Simulation summary

Q: What does PBEsol give for tetragonal YCa<sub>2</sub>AgSe<sub>4</sub> in I4/mmm?
A: The E<sub>f</sub> is -1.60 eV per atom.

Q: What does HSE06 give for rhombohedral CrFeO<sub>3</sub> in R3c?
A: The E<sub>f</sub> is -2.05 eV per atom.

Q: What does r²SCAN+rVV10 give for Rb2MgNiCl6 in P-3m1?
A: The E<sub>f</sub> is -1.97 eV per atom.

Task: estimate the r²SCAN+rVV10 result for orthorhombic PdCsIO<sub>5</sub> in Imma.
Answer: E<sub>f</sub> -0.79 eV per atom

Task: estimate the r²SCAN+U result for tetragonal NiSbO<sub>4</sub> in I4<sub>1</sub>md.
Answer: E<sub>f</sub> -1.35 eV per atom

Q: What does r2SCAN give for PmMg16Al12 in I-43m?
A: The E<sub>f</sub> is -0.08 eV per atom.

Q: What does r²SCAN+rVV10 give for KAlF4 in P4/mbm?
A: The E<sub>f</sub> is -3.69 eV per atom.

Q: What does HSE06 give for LiSiBO4 in I-4?
A: The E<sub>f</sub> is -2.69 eV per atom.

Task: estimate the r2SCAN result for ScNbO4 in P-1.
Answer: E<sub>f</sub> -3.35 eV per atom

Task: estimate the r2SCAN result for Na2HgHfF8 in I-4.
Answer: E<sub>f</sub> -3.13 eV per atom

Q: What does r2SCAN give for CaLaFeH5 in Imm2?
A: The E<sub>f</sub> is -0.51 eV per atom.

Q: What does PBE give for Cs2ReCl6 in Fm-3m?
A: The E<sub>f</sub> is -1.40 eV per atom.

Task: estimate the r2SCAN result for Cr3V2O8 in P1.
Answer: E<sub>f</sub> -2.49 eV per atom

Q: What does r2SCAN give for orthorhombic ScCrO<sub>4</sub>H<sub>2</sub> in Fdd2?
A: The E<sub>f</sub> is -2.33 eV per atom.

Q: What does r²SCAN+U give for tetragonal NiTl<sub>2</sub>F<sub>4</sub> in I4/mmm?
A: The E<sub>f</sub> is -2.11 eV per atom.

Q: What does PBE give for hexagonal Al<sub>3</sub>W<sub>2</sub>Ta<sub>3</sub>B in P6<sub>3</sub>/mcm?
A: The E<sub>f</sub> is -0.33 eV per atom.

Q: What does r2SCAN give for Hf8C7 in P-3m1 (no spin)?
A: The E<sub>f</sub> is -1.02 eV per atom.

Q: What does r2SCAN give for orthorhombic TiScSi<sub>2</sub> in Amm2?
A: The E<sub>f</sub> is -0.78 eV per atom.

Task: estimate the r2SCAN result for tetragonal Ni<sub>5</sub>La<sub>2</sub>C<sub>3</sub> in P4/mbm.
Answer: E<sub>f</sub> -0.32 eV per atom

Task: estimate the r²SCAN+U result for tetragonal HfNiO<sub>2</sub>F<sub>2</sub> in I4<sub>1</sub>md.
Answer: E<sub>f</sub> -3.05 eV per atom

Task: estimate the r2SCAN result for cubic CoFeNbGe in F-43m.
Answer: E<sub>f</sub> -0.17 eV per atom

Q: What does r2SCAN give for LuSn2NbO6 in I4/m?
A: The E<sub>f</sub> is -2.34 eV per atom.

Q: What does r2SCAN give for Ba2HfOF6 in C2/c?
A: The E<sub>f</sub> is -4.00 eV per atom.

Task: estimate the r2SCAN result for cubic GaZnNi<sub>2</sub> in Fm-3m.
Answer: E<sub>f</sub> -0.33 eV per atom